Formula & Case & Theory & Remark & Thermochemical threshold energy at 0 K [eV] \\
\hline
gas-phase electron-impact dissociative ionization CFBr$_2$I + e⁻ → I⁺ + CFBr$_2$ + 2e⁻ & - & ωB97M-V//ωB97X-D3(BJ) & - & 12.14 \\
gas-phase dissociative ionization e⁻ + SnHMe2 → SnHMe⁺ (rearranged) + CH3 + 2 e⁻ & - & CCSD(T)//ωB97X-D3(BJ) & not checked against measurements & 8.90 \\
dissociative electron attachment to gas-phase SnF$_2$(OH)$_2$ forming OH⁻ and SnF$_2$(OH) & - & CCSD(T)//ωB97X-D3(BJ) & not checked against measurements & 2.05 \\
gas-phase dissociative ionization e⁻ + HfCl3(NHMe) → HfCl3⁺ + NHMe + 2 e⁻ & - & B2GP-PLYP-D3(BJ)//ωB97X-D3(BJ) & not checked against measurements & 12.24 \\
the gas-phase dissociative ionization e⁻ + SiClBr2I → SiClBr2 + I⁺ + 2 e⁻ & - & r2SCAN-D4//ωB97X-D3(BJ) & not checked against measurements & 13.25 \\
gas-phase dissociative electron attachment e⁻ + BCl3(PMe3) → BCl2(PMe3) + Cl⁻ & - & PBE0-D3(BJ)//ωB97X-D3(BJ) & not checked against measurements & 1.05 \\
gas-phase dissociative ionization e⁻ + ZrCl4(NMe3) → ZrCl4⁺ + NMe3 + 2 e⁻ & - & PBE0-D3(BJ)//ωB97X-D3(BJ) & not checked against measurements & 12.10 \\
gas-phase ion-pair formation e⁻ + PH2Me → PH2⁻ + CH3⁺ + e⁻ & - & CCSD(T)//ωB97X-D3(BJ) & not checked against measurements & 11.57 \\
gas-phase dissociative ionization e⁻ + YH(OEt)2 → YH(OEt) + OEt⁺ (rearranged) + 2 e⁻ & - & ωB97M-V//ωB97X-D3(BJ) & not checked against measurements & 11.20 \\
gas-phase dissociative electron attachment e⁻ + SnMe3F → SnMe2F⁻ + CH3 & - & B2GP-PLYP-D3(BJ)//ωB97X-D3(BJ) & not checked against measurements & 0.79 \\
gas-phase dissociative ionization e⁻ + SnF4(SMe2) → SnF4⁺ + Me2S + 2 e⁻ & - & PBE0-D3(BJ)//ωB97X-D3(BJ) & not checked against measurements & 14.86 \\
gas-phase dissociative ionization e⁻ + GeMe3(CF3) → GeMe3⁺ + CF3 + 2 e⁻ & - & ωB97M-V//ωB97X-D3(BJ) & not checked against measurements & 9.84 \\
gas-phase dissociative ionization e⁻ + LaCl3(OMe2) → LaCl3 + Me2O⁺ + 2 e⁻ & - & B2GP-PLYP-D3(BJ)//ωB97X-D3(BJ) & not checked against measurements & 11.13 \\
capture of a free electron by vapor-phase HfCl$_4$(AsH$_3$) with dissociation to HfCl$_4$⁻ + AsH$_3$ & - & PBE0-D3(BJ)//ωB97X-D3(BJ) & not checked against measurements & -0.80 \\
gas-phase electron-impact dissociative ionization LiCl + e⁻ → Cl⁺ + Li + 2e⁻ & - & PBE0-D3(BJ)//ωB97X-D3(BJ) & not checked against measurements & 17.60 \\
reaction HfF(OH)$_2$(g) + e⁻ → Hf(OH)$_2$(g) + F⁻(g) & - & r2SCAN-D4//ωB97X-D3(BJ) & not checked against measurements & 3.90 \\
VOF⁻ formation by electron attachment to gas-phase VOF$_2$ with loss of a neutral fluorine atom & - & PBE0-D3(BJ)//ωB97X-D3(BJ) & not checked against measurements & 3.80 \\
the gas-phase ion-pair formation e⁻ + AsFBr2 → AsFBr⁺ + Br⁻ + e⁻ & - & CCSD(T)//ωB97X-D3(BJ) & not checked against measurements & 8.03 \\
electron-impact fragmentation of GaF$_2$Cl gas into the cation GaFCl⁺ and the atomic anion F⁻ & - & ωB97M-V//ωB97X-D3(BJ) & not checked against measurements & 10.41 \\
reaction SnH$_2$I(g) + e⁻ → SnHI(g) + H⁻(g) & - & B2GP-PLYP-D3(BJ)//ωB97X-D3(BJ) & not checked against measurements & 0.98 \\
SiH$_2$(OAc)⁻ formation by electron attachment to gas-phase SiH$_3$(OAc) with loss of a neutral hydrogen atom & - & B2GP-PLYP-D3(BJ)//ωB97X-D3(BJ) & not checked against measurements & 2.31 \\
reaction GaCl$_2$Br(g) + e⁻ → GaCl$_2$(g) + Br⁻(g) & - & B2GP-PLYP-D3(BJ)//ωB97X-D3(BJ) & not checked against measurements & 0.32 \\
gas-phase ion-pair formation e⁻ + TMDSO → CH3SiH(O)CH3⁻ + SiHMe2⁺ + e⁻ & parent molecule: 1,1,3,3-tetramethyldisiloxane & PBE0-D3(BJ)//ωB97X-D3(BJ) & not checked against measurements & 9.41 \\
gas-phase ion-pair formation e⁻ + Hdmae → NMe2⁻ + CH2CH2OH⁺ (rearranged) + e⁻ & parent molecule: 2-dimethylaminoethanol & PBE0-D3(BJ)//ωB97X-D3(BJ) & not checked against measurements & 9.25 \\